Simulation summary

compound & symmetry & system & method & vacuum work function [eV] \\
\hline
Pd5Zn4Al (110) surface & P4/mmm, tetragonal & 6.6-Å-thick slab & r2SCAN & 4.75 \\
Pd7Cu5 (100) surface & C2/m, monoclinic & 10.8-Å-thick slab & PBEsol & 5.09 \\
CoPt3Ni2 (010) surface & Cmmm, orthorhombic & 5.7-Å-thick slab & WC & 5.27 \\
Zr2Pd2AlSb (110) surface & I-42d, tetragonal & 6.6-Å-thick slab & PBEsol & 3.94 \\
Pt2Ni (001) surface & I4/mmm, tetragonal & 11.0-Å-thick slab & rVV10 & 5.77 \\
Ir2CuZn (110) surface & P4mm, tetragonal & 7.7-Å-thick slab & PBEsol & 5.11 \\
TiSbSe4 & - & sheet & HISS & 5.73 \\
TiZnGa (11-20) surface & P-6m2, hexagonal & 8.4-Å-thick slab & rev-vdW-DF2 & 4.63 \\